Calculated properties

* O₈Si₂SnTi (P3), P = 4 GPa: PBEsol mean electron mass 1.75 m_e
* cubic OSZr, biaxial ε∥ = +2.25%, (001) plane: r2SCAN mean electron mass 1.01 m_e
* Sn3GeSi2N8 (Imm2): mBJ mean electron mass 0.23 m_e
* HfO₆Sr₂Ti (P4/mmm), P = 12 GPa: PBEsol (remark: doubtful) mean electron mass 0.61 m_e